DFT results

Calculations on LiFeBr4 in No. 82 with r2SCAN+U+rVV10 yield an electron eff. mass (ab plane) of 43 mₑ and a m_e* along c of 17 mₑ.
With r2SCAN, we obtain for LiPb2CeS4 in No. 10 a b-axis electron effective mass of 2.2 mₑ, an electron effective mass at 18° from the normal to the bc plane of 5.2 mₑ and an effective mass of electrons at an angle of 18° to the crystallographic c axis of 12 mₑ.
Calculations on Sr2Ga2S5 in Pbca with r2SCAN yield an electron effective mass along the a axis of 0.72 mₑ, a b-axis electron effective mass of 0.83 mₑ and a m_e* along c of 0.86 mₑ.
Calculations on Cr3SBr7 in No. 156 with r2SCAN+U+rVV10 yield an electron eff. mass (ab plane) of 1.0 mₑ and a m_e* along c of 3.5 mₑ.
Calculations on AgScUSe4 in No. 74 with r2SCAN+rVV10 yield a m_e* along c of 3.8 mₑ, a b-axis electron effective mass of 5.5 mₑ and an electron effective mass along the a axis of 7.2 mₑ.
Calculations on Na4PdIn3O8 in No. 12 with r2SCAN yield an electron effective mass along the a axis of 1.1 mₑ, a b-axis electron effective mass of 1.1 mₑ and an electron effective mass perpendicular to the ab plane of 29 mₑ.
With r2SCAN+U, we obtain for Ca2CoWO6 in No. 146 an electron eff. mass (ab plane) of 1.8 mₑ and a m_e* along c of 37 mₑ.
Calculations on Tl2LaAcSe4 in P2/m with r2SCAN+rVV10 yield a m_e* at 10° from a of 0.86 mₑ, a b-axis electron effective mass of 1.2 mₑ and an electron effective mass at 10° from the normal to the ab plane of 1.7 mₑ.
With r2SCAN, we obtain for MgAl2B28 in No. 8 a b-axis electron effective mass of 0.42 mₑ, an electron effective mass at 3° from the normal to the ab plane of 0.85 mₑ and a m_e* at 3° from a of 5.0 mₑ.
Calculations on monoclinic CrCl3 with r2SCAN+U+rVV10 yield a m_e* at 8° from [101] of 2.5 mₑ, a b-axis electron effective mass of 7.7 mₑ and a m_e* at 9° from [10−1] of 8.4 mₑ.
With r2SCAN+U, we obtain for Ac3CoO6 in No. 36 a b-axis electron effective mass of 14 mₑ, an electron effective mass along the a axis of 16 mₑ and a m_e* along c of 24 mₑ.
With r2SCAN, we obtain for CsMgPO4 in No. 14 an electron effective mass at 19° from the normal to the ab plane of 0.45 mₑ, a m_e* at 19° from a of 0.46 mₑ and a b-axis electron effective mass of 0.48 mₑ.